{"compound": "Al4GeO8", "space_group": "C2/m", "system": "(001) surface, 15.1 Å film", "method": "PBE", "ionization potential [eV]": 6.63}
{"compound": "CdI2-type tin diselenide", "system": "nanosheet, 1-layer", "method": "HSE06@PBE", "ionization potential [eV]": 6.46}
{"compound": "(100) SnSi2CGe2 surface", "space_group": "Imm2, #44", "system": "3.8 Å thick film", "method": "PBE", "ionization potential [eV]": 4.89}
{"compound": "K2HgO2", "space_group": "I4/mmm", "system": "(110) surface, 8.3 Å film", "method": "TPSS", "ionization potential [eV]": 4.11}
{"compound": "SnBiSbTe4", "space_group": "R3m, #160", "system": "nanosheet, 2 monolayers", "method": "rev-vdW-DF2", "remark": "doubtful", "ionization potential [eV]": 4.96}
{"compound": "C", "space_group": "Fd-3m", "system": "(111) surface, 10.3 Å film, hydrogen-capped", "method": "PBEsol", "ionization potential [eV]": 3.61}
{"compound": "Sb4Se3Te3", "space_group": "C2/m, #12", "system": "nanosheet, 2 monolayers", "method": "SCAN", "ionization potential [eV]": 4.98}
{"compound": "BiSb3Se3Te3", "space_group": "Cm", "system": "sheet, 1 layer", "method": "r2SCAN", "remark": "doubtful", "ionization potential [eV]": 5.70}